Calculated properties

r2SCAN predicts that Cu2Y2P3 (C2/m, no. 12) has an elastic tensor component C44 of 65.9 GPa, an elastic tensor component C55 of 68.8 GPa, an elastic tensor component C66 of 46.9 GPa, an elastic tensor component C15 of -6.9 GPa, an elastic tensor component C25 of 6.5 GPa and an elastic tensor component C35 of -16.9 GPa. r²SCAN+rVV10 gives InY3Te2 (Immm, no. 71) an elastic tensor component C44 of 24.8 GPa, an elastic tensor component C55 of 67.5 GPa and an elastic tensor component C66 of 20.8 GPa. r2SCAN predicts that NbHf2ScN4 (P2/m, no. 10) has an elastic tensor component C11 of 469 GPa, an elastic tensor component C12 of 143 GPa, an elastic tensor component C13 of 177 GPa, an elastic tensor component C22 of 491 GPa, an elastic tensor component C23 of 179 GPa and an elastic tensor component C33 of 451 GPa. r2SCAN gives Al2PtPdTi2 (P-6m2, no. 187) an elastic tensor component C11 of 295 GPa, an elastic tensor component C12 of 132 GPa, an elastic tensor component C13 of 98.9 GPa, an elastic tensor component C33 of 205 GPa and an elastic tensor component C44 of 35.4 GPa. r2SCAN gives Nb3Se4 (C2/m, no. 12) an elastic tensor component C44 of 58.2 GPa, an elastic tensor component C55 of 57.7 GPa, an elastic tensor component C66 of 53.7 GPa, an elastic tensor component C15 of -4.9 GPa, an elastic tensor component C25 of 12.8 GPa and an elastic tensor component C35 of 17.8 GPa. r2SCAN predicts that LaPtIn2 (Cmcm) has an elastic tensor component C44 of 37.2 GPa, an elastic tensor component C55 of 65.6 GPa and an elastic tensor component C66 of 20.4 GPa. r²SCAN+U predicts that Co2BiF9 (C2, no. 5) has an elastic tensor component C11 of 38.0 GPa, an elastic tensor component C12 of -1.0 GPa, an elastic tensor component C13 of 22.7 GPa, an elastic tensor component C22 of 41.7 GPa, an elastic tensor component C23 of 20.4 GPa and an elastic tensor component C33 of 94.8 GPa. r2SCAN gives NiCoY2Ge4 (Amm2, no. 38) an elastic tensor component C11 of 167 GPa, an elastic tensor component C12 of 71.3 GPa, an elastic tensor component C13 of 109 GPa, an elastic tensor component C22 of 163 GPa, an elastic tensor component C23 of 76.3 GPa and an elastic tensor component C33 of 182 GPa. r2SCAN gives AgPt8Ca3 (R3m, no. 160) an elastic tensor component C11 of 255 GPa, an elastic tensor component C12 of 110 GPa, an elastic tensor component C13 of 98.8 GPa, an elastic tensor component C33 of 266 GPa, an elastic tensor component C44 of 60.1 GPa and an elastic tensor component C14 of -13.8 GPa. r2SCAN predicts that SrAg2 (Imma) has an elastic tensor component C11 of 80.9 GPa, an elastic tensor component C12 of 26.0 GPa, an elastic tensor component C13 of 48.6 GPa, an elastic tensor component C22 of 63.9 GPa, an elastic tensor component C23 of 28.2 GPa and an elastic tensor component C33 of 76.8 GPa. r²SCAN+U predicts that Ti3Ga8Sr3O20 (P-1, no. 2) has an elastic tensor component C45 of -3.0 GPa, an elastic tensor component C46 of -0.9 GPa and an elastic tensor component C56 of -9.1 GPa. r2SCAN predicts that Sr2Zn4Ge3Bi (P-4m2, no. 115) has an elastic tensor component C11 of 82.4 GPa, an elastic tensor component C12 of 56.9 GPa, an elastic tensor component C13 of 36.7 GPa, an elastic tensor component C33 of 108 GPa, an elastic tensor component C44 of 29.8 GPa and an elastic tensor component C66 of 27.1 GPa. r2SCAN predicts that CuWTa2 (P4/mmm, no. 123) has an elastic tensor component C11 of 313 GPa, an elastic tensor component C12 of 208 GPa, an elastic tensor component C13 of 157 GPa, an elastic tensor component C33 of 313 GPa, an elastic tensor component C44 of 49.9 GPa and an elastic tensor component C66 of 58.7 GPa. r2SCAN predicts that Ir2B3 (P63/mmc, no. 194) has an elastic tensor component C11 of 370 GPa, an elastic tensor component C12 of 237 GPa, an elastic tensor component C13 of 198 GPa, an elastic tensor component C33 of 816 GPa and an elastic tensor component C44 of 124 GPa. r²SCAN+rVV10 gives ordered SnTe0.25Se0.75 (Pm, no. 6) an elastic tensor component C11 of 79.8 GPa, an elastic tensor component C12 of 21.9 GPa, an elastic tensor component C13 of 28.5 GPa, an elastic tensor component C22 of 81.2 GPa, an elastic tensor component C23 of 30.8 GPa and an elastic tensor component C33 of 42.3 GPa. r2SCAN gives CrLaO4F (C2/m, no. 12) an elastic tensor component C44 of 6.3 GPa, an elastic tensor component C55 of 23.0 GPa, an elastic tensor component C66 of -0.1 GPa, an elastic tensor component C15 of 8.4 GPa, an elastic tensor component C25 of -3.4 GPa and an elastic tensor component C35 of 2.2 GPa. r²SCAN+rVV10 gives Ca2LaHfAs4 (P2/m) an elastic tensor component C11 of 112 GPa, an elastic tensor component C12 of 39.1 GPa, an elastic tensor component C13 of 51.7 GPa, an elastic tensor component C22 of 115 GPa, an elastic tensor component C23 of 50.1 GPa and an elastic tensor component C33 of 94.7 GPa. r2SCAN gives Mg5CaAs4 (P-3m1, no. 164) an elastic tensor component C11 of 108 GPa, an elastic tensor component C12 of 45.3 GPa, an elastic tensor component C13 of 26.9 GPa, an elastic tensor component C33 of 98.9 GPa, an elastic tensor component C44 of 32.4 GPa and an elastic tensor component C14 of -10.6 GPa. r2SCAN predicts that Zn4NiSe5 (P1) has an elastic tensor component C24 of 1.9 GPa, an elastic tensor component C25 of -7.2 GPa, an elastic tensor component C26 of -2.3 GPa, an elastic tensor component C34 of -10.5 GPa, an elastic tensor component C35 of 1.9 GPa and an elastic tensor component C36 of -2.3 GPa. r2SCAN gives CdNaP (Pnma, no. 62) an elastic tensor component C11 of 79.7 GPa, an elastic tensor component C12 of 19.9 GPa, an elastic tensor component C13 of 31.6 GPa, an elastic tensor component C22 of 97.8 GPa, an elastic tensor component C23 of 40.9 GPa and an elastic tensor component C33 of 99.6 GPa. r2SCAN gives Sc2Mg5In (Amm2) an elastic tensor component C11 of 107 GPa, an elastic tensor component C12 of 20.7 GPa, an elastic tensor component C13 of 24.2 GPa, an elastic tensor component C22 of 106 GPa, an elastic tensor component C23 of 29.5 GPa and an elastic tensor component C33 of 93.7 GPa. r2SCAN gives Rh9MoV2 (R3m, no. 160) an elastic tensor component C11 of 501 GPa, an elastic tensor component C12 of 175 GPa, an elastic tensor component C13 of 165 GPa, an elastic tensor component C33 of 541 GPa, an elastic tensor component C44 of 123 GPa and an elastic tensor component C14 of -11.7 GPa. r²SCAN+rVV10 predicts that ordered In0.75Al0.25As (P-43m, no. 215) has an elastic tensor component C11 of 91.9 GPa, an elastic tensor component C12 of 50.5 GPa and an elastic tensor component C44 of 42.3 GPa. r²SCAN+rVV10 gives TiBa2Se5 (P21/c, no. 14) an elastic tensor component C46 of -0.6 GPa.